Simulation summary

Compound	Case	Functional	Remark	Result
MoS2 bilayer capped with a WS2 monolayer and stacked AbA CaC AcA from bottom to top	stacking sequence read from the bottom up, capital letters denote anions, lattice-matched by strain	optB86b-vdW	not checked against measurements; this method probably binds layers somewhat too strongly	interlayer binding energy (per interface) 25.27 meV/Å²
monoclinic HfO2	scandium-scandium pair (Sc_Hf–Sc_Hf), energetically preferred configuration in each charge state	r2SCAN	not checked against measurements	relaxation volume (charge 0) 0.4 Å³; slope of the formation energy with tensile biaxial strain in the (001) plane (charge 0) -31 meV/%; slope of the formation energy with tensile strain under uniaxial stress along [100] (charge 0) -33 meV/%
intermediate complex in the ligand exchange NbBr5 + BCl3 → NbBr4Cl + BBrCl2 in the gas phase	spin multiplicity 1, containing both the breaking and the forming bonds	PBE0-D3(BJ)//ωB97X-D3(BJ)	not checked against measurements	enthalpy at 298 K relative to the separated reactants 0.5 kJ/mol
SiO2 on Si3N4	N atom (bonded to 3 Si at 1.72 to 1.79 Å; 3.2 Å from the defect's centre; 0.9 Å into the amorphous SiO2 from the interface) at an N vacancy with added Cl (charge +2; 1.9 Å into the amorphous SiO2 from the interface) in a stack	PBEsol ΔSCF on HSE06 geometries	atoms' shifts narrowly missed their lab check; one small model of the interface; atoms move off their sites; includes this model's interface dipole	core-level N 1s binding-energy shift (relative to the mean line inside the amorphous Si3N4 without the defect) 2.22 eV; initial-state part of the N 1s shift (relative to the mean line inside the amorphous Si3N4 without the defect) 1.99 eV; final-state (screening) part of the N 1s shift (relative to the mean line inside the amorphous Si3N4 without the defect) 0.23 eV